First-principles data

Crystal & System & Functional & Remark & Result \\
\hline
freestanding 1L h-BN & one impact of a neutral 25 eV Cl atom, at normal incidence, trajectory 0.71 Å from an outermost B and 0.73 Å from an outermost N, 0 K substrate, depths referenced to the uppermost host atom, positive downward, negative above it & r2SCAN molecular dynamics & one trajectory, not a mean & instantaneous separation r between the projectile and its nearest neighbour at 0.8 fs 3.48 Å; instantaneous separation r between the projectile and its nearest neighbour at 6.1 fs 2.87 Å; instantaneous separation r between the projectile and its nearest neighbour at 11.5 fs 2.26 Å; instantaneous separation r between the projectile and its nearest neighbour at 16.9 fs 1.68 Å; instantaneous separation r between the projectile and its nearest neighbour at 22 fs 1.38 Å; instantaneous separation r between the projectile and its nearest neighbour at 25.2 fs 1.49 Å \\
Cl-covered W(110) (7.1 Cl nm⁻², added to the bare surface) & one impact of a neutral 25 eV Ar atom, along the normal, straight-in line passing 1.48 Å from Cl (z = +1.9 Å) and 0.57 Å from W (z = 0), z from the top, slab at 0 K, depth convention positive below the host's highest atom & r2SCAN molecular dynamics & one trajectory, not a mean & instantaneous separation r between the projectile and its nearest neighbour at 1.2 fs 3.68 Å; instantaneous separation r between the projectile and its nearest neighbour at 7.1 fs 3.09 Å; instantaneous separation r between the projectile and its nearest neighbour at 13 fs 2.55 Å; instantaneous separation r between the projectile and its nearest neighbour at 19.2 fs 2.10 Å; instantaneous separation r between the projectile and its nearest neighbour at 26 fs 1.93 Å; instantaneous separation r between the projectile and its nearest neighbour at 34.1 fs 2.19 Å \\
clean TiN(100) & one impact of a neutral 25 eV Kr atom, along the surface normal, targeted 0.1 Å off the highest Ti atom, path 0.10 Å from Ti (0.2 Å deep) and 0.10 Å from N (2.2 Å deep), 0 K slab, depth zero at the host's highest atom, positive downward & r2SCAN molecular dynamics & one trajectory, not a mean & instantaneous separation r between the projectile and its nearest neighbour at 1.3 fs 4.38 Å; instantaneous separation r between the projectile and its nearest neighbour at 9.8 fs 3.73 Å; instantaneous separation r between the projectile and its nearest neighbour at 18.4 fs 3.08 Å; instantaneous separation r between the projectile and its nearest neighbour at 27 fs 2.43 Å; instantaneous separation r between the projectile and its nearest neighbour at 36.1 fs 1.84 Å; instantaneous separation r between the projectile and its nearest neighbour at 40.5 fs 1.72 Å \\
Si(100)-(2×1), with one Cl on each dimer atom & one impact of a neutral 75 eV Ar atom, incident along the normal, aimed at a point 0.1 Å from the highest Si atom, on a line that passes 0.75 Å from Cl 1.9 Å above the top and 0.10 Å from Si at the top, slab at 0 K, depths below the host's highest atom, negative above it & r2SCAN molecular dynamics & one trajectory, not a mean & instantaneous separation r between the projectile and its nearest neighbour at 19.6 fs 1.58 Å; instantaneous separation r between the projectile and its nearest neighbour at 24.5 fs 2.18 Å; instantaneous separation r between the projectile and its nearest neighbour at 63.1 fs 2.35 Å; instantaneous separation r between the projectile and its nearest neighbour at 176 fs 3.95 Å; instantaneous separation r between the projectile and its nearest neighbour at 296 fs 3.00 Å; instantaneous separation r between the projectile and its nearest neighbour at 392 fs 4.02 Å \\